## hydroxylated β-Ga2O3(010), with 5.8 terminal OH and 5.8 bridging OH per nm², etch step *Ga + *OH + HF(g) → *Ga-F + H2O(g) (HF turning OH into H2O), 1.37 nm² cell
HSE06-D3(BJ)//r2SCAN+rVV10 results
remark: not checked against measurements
adsorption energy E_ads before reaction (negative = exothermic): -0.78 eV
overall reaction energy (isolated reactants to isolated products): 0.01 eV
overall reaction energy at the best site identified (reactants and products both separated): -0.38 eV
reaction energy ΔEr (free reactants to adsorbed products, desorption excluded): -1.03 eV

## Si(100)-(2×1) slab fully H-capped at the dimers, one H per dimer atom, etch step (*Si)2(*SiH)SiF + HF(g) → (*Si)2SiF2 + *SiH2 (HF breaking the Si-Si dimer bond), 1.18 nm² cell
transition-state theory on ωB97M-V//r2SCAN+rVV10 results
remark: r2SCAN+rVV10 missed its lab check on barriers
log10 of the pseudo-first-order rate constant in s⁻¹ per free site, from the gas at 1 Torr and 25 °C: -17.0
log10 of the pseudo-first-order rate constant in s⁻¹ per free site, from the gas at 1 Torr and 250 °C: -8.3
log10 of the pseudo-first-order rate constant in s⁻¹ per free site, from the gas at 1 Torr and 600 °C: -3.6
log10 of the rate constant (s⁻¹) from the adsorbed state at 25 °C: -13.2
log10 of the rate constant (s⁻¹) from the adsorbed state at 250 °C: -2.2
log10 of the rate constant (s⁻¹) from the adsorbed state at 600 °C: 3.7

## diamond (Fd-3m) with N on 1.56% of the C sites (2.8×10²¹ cm⁻³), periodic array of neutral dopants, at the undoped r2SCAN lattice, site symmetry 3m, no spin-orbit coupling
HSE06 on r2SCAN geometries results
remark: not checked against measurements
proportion of the CBM wavefunction residing on N: 5.0 %
minority-spin CBM minus majority-spin CBM: -0.284 eV

## H2SO4 attack on a SiF3-OSi(OH)3 cluster representing SiO2 with Si–O bond rupture in aqueous medium, 3 further explicit waters, etchant at 1 mol/L, its parts already together, associative path
ωB97M-V/SMD//B3LYP-D4 results
remark: this method missed its lab check
electronic energy of the fourth transition state (Si–O bond breaking) with respect to the isolated reactants: -19.8 kJ mol⁻¹
E_elec(PC) rel. to isolated reactants: -38.1 kJ mol⁻¹